We ran GGA-PBEsol on CdCu2GeS3Se (#8) and found that its atomic volume is 20.1 Å^3/atom. When MnNi4Au (P-1) is calculated with SevenNet-l3i5 (machine-learned potential) (remark: not the ground state), the compression modulus is 171 GPa.